1. Ba₂Ag₂PBi in No. 187, (112̄0)-oriented surface, 4.7 Å thick: PET-MAD-S 1.6 (machine-learned potential) surface energy σ 0.62 J/m^2
2. CdSb in Pbca, (001) surface, 12.8 Å film: revPBE (remark: doubtful: it includes the strain energy of another functional's geometry) surface energy σ 0.18 J/m^2
3. Cu₂Al₃ in No. 164, (0001)-oriented surface, 5.1 Å thick: PBE surface energy σ 1.10 J/m^2
4. B4 MgO, (112̄0)-oriented surface, 13.2 Å thick: PBEsol surface energy σ 1.47 J/m^2 [measured: MgO (Fm-3m): mean surface energy 1 J/m² (298 K, in vacuum)]
5. NiMoP₂ in No. 194, (101̄0)-oriented surface, 11.6 Å thick: PET-OMat-S (machine-learned potential) surface energy σ 1.45 J/m^2
6. RuPt in No. 187, (112̄0)-oriented surface, 6.8 Å thick: PBEsol surface energy σ 2.75 J/m^2
7. GeSi₃O₈ in No. 71, (010)-oriented surface, 9.0 Å thick: LAK (remark: doubtful: it includes the strain energy of another functional's geometry) surface energy σ 1.41 J/m^2
8. IrPd2NiGe2 in P-4m2, (001) surface, 6.4 Å film: PET-OMat-S (machine-learned potential) surface energy σ 1.08 J/m^2
9. Ta₃Ge₅Si in No. 5, (001)-oriented surface, 20.1 Å thick: PBEsol surface energy σ 1.98 J/m^2
10. beta-GaN, (110)-oriented surface, 11.1 Å thick: PBEsol surface energy σ 1.95 J/m^2
11. IrNiSi₂ in No. 26, (010)-oriented surface, 6.0 Å thick: PBE surface energy σ 2.63 J/m^2
12. FeNiB₂ in No. 38, (010)-oriented surface, 4.3 Å thick: PBEsol surface energy σ 3.40 J/m^2
13. TaNbO₅ in No. 11, (010)-oriented surface, 5.8 Å thick: LDA (remark: doubtful: it includes the strain energy of another functional's geometry) surface energy σ 0.93 J/m^2
14. GaAlO₃ in No. 148, (112̄0)-oriented surface, 7.4 Å thick: revPBE+D3(BJ) (remark: doubtful: it includes the strain energy of another functional's geometry) surface energy σ 2.10 J/m^2
15. HfTiNbN₃ in No. 44, (010)-oriented surface, 8.7 Å thick: PBEsol surface energy σ 1.63 J/m^2
16. ThNiIn in No. 189, (101̄0)-oriented surface, 12.5 Å thick: r2SCAN+rVV10 (remark: doubtful: it includes the strain energy of another functional's geometry) surface energy σ 1.71 J/m^2
17. RuIr in No. 187, (112̄0)-oriented surface, 8.1 Å thick: SevenNet-0 (machine-learned potential) surface energy σ 2.86 J/m^2
18. orthorhombic NiGe in Pnma, (010) surface, 5.2 Å film: MACE-MPA-0 (machine-learned potential) surface energy σ 1.37 J/m^2
19. TaMo₂ in No. 69, (100)-oriented surface, 9.5 Å thick: r2SCAN+SOC (remark: doubtful: it includes the strain energy of another functional's geometry) surface energy σ 3.58 J/m^2
20. CoAl₅ in No. 10, (001)-oriented surface, 6.5 Å thick: r²SCAN (remark: doubtful: it includes the strain energy of another functional's geometry) surface energy σ 1.05 J/m^2
21. Ca₃Au in No. 62, (100)-oriented surface, 3.9 Å thick: PBEsol surface energy σ 0.60 J/m^2
22. HfTiSi₂ in No. 11, (010)-oriented surface, 3.7 Å thick: PBEsol surface energy σ 2.15 J/m^2
23. FePt2Hg in P4/mmm, (110) surface, 6.1 Å film: PBE surface energy σ 1.30 J/m^2
24. CoAg in No. 166, (112̄0)-oriented surface, 4.0 Å thick: PBEsol surface energy σ 1.55 J/m^2